crystal & space group & functional & formation energy [eV/atom] \\
\hline
Sr$_{2}$Ca$_{2}$SiGe & Pmn2$_{1}$ & PET-MAD-S 1.6 (machine-learned potential) & -0.65 \\